r2SCAN meta-GGA predicts that the (100) surface of Ta2AsP (space group Imm2) (5.0 Å film) has a DOS within ~0.2 eV of EF of 0.590 states/eV per atom.
optB88-vdW predicts that the (11-20) rhombohedral Hf2Ti2CN3 surface (space group R-3m) (7.8 Å thick film) has a DOS within ~0.2 eV of EF of 0.504 states/eV per atom.
DFT (PBE) predicts that Zr3Ga2 (space group P4/mbm) has a DOS within ~0.2 eV of EF of 1.060 states/eV per atom.
r2SCAN meta-GGA gives the (100) Cu3Ti-type Cu3Sn surface (6.4 Å thick film) a DOS within ~0.2 eV of EF of 0.361 states/eV per atom.
DFT (PBEsol) gives the (11-20) hexagonal HfZr surface (space group P-6m2) (9.5 Å thick film) (remark: doubtful) a DOS within ~0.2 eV of EF of 0.901 states/eV per atom.
DFT (PBEsol) gives the (11-20) surface of NbSiC2 (space group P63mc) (4.8 Å film) a DOS within ~0.2 eV of EF of 0.243 states/eV per atom.
r2SCAN+rVV10 gives a (110) film of ScAg (about 10 Å thick, with Mg for the outermost Sc) a DOS within ~0.2 eV of EF of 0.531 states/eV per atom.
DFT (PBEsol) gives the (10-10) MgZn2-type HfAl2 surface (4.5 Å thick film) a DOS within ~0.2 eV of EF of 0.804 states/eV per atom.
DFT (PBE) gives the (010) surface of Pt2AgCu4Al3 (space group Cm) (8.4 Å film) a DOS within ~0.2 eV of EF of 0.387 states/eV per atom.
DFT (PBE) predicts that the (10-10) hexagonal Na2LiSn surface (space group P63/mmc) (8.7 Å thick film) has a DOS within ~0.2 eV of EF of 1.004 states/eV per atom.
DFT (PBEsol) predicts that the (001) bcc Fe surface (9.9 Å thick film) has a DOS within ~0.2 eV of EF of 1.152 states/eV per atom, a spin polarisation near the Fermi level of -13.42 % and a max. atomic spin moment ms of 2.880 μB.
rev-vdW-DF2 predicts that 1T-CrTe2 (space group P-3m1) has a DOS within ~0.2 eV of EF of 0.505 states/eV per atom, a mean Fermi velocity ⟨vF⟩ of 5.209 10⁵ m/s, a spin polarisation near the Fermi level of 48.86 % and a max. atomic spin moment ms of 2.667 μB.